Computed values

crystal	system	theory	remark	Franck–Condon relaxation energy in charge state +1 after a vertical transition from charge state 0 [eV]	Huang–Rhys S of the final charge state +1 after a vertical transition at the geometry of charge state 0	effective phonon energy ħΩ in charge state +1, along the +1/0 configuration coordinate [meV]	Franck–Condon relaxation energy in charge state 0 after a vertical transition from charge state +1 [eV]	Huang–Rhys S of the final charge state 0 after a vertical transition at the geometry of charge state +1	effective phonon energy ħΩ in charge state 0, along the +1/0 configuration coordinate [meV]
diamond cubic elemental silicon	C_Si-Fe_i complex, μ_tot(q = +1) = 3 μB, μ_tot(q = 0) = 2 μB, q = +1 in a metastable atomic configuration	HISS	the pair isn't bound at some charges; such values missed their lab check	0.13	4.7	28	0.13	4.5	29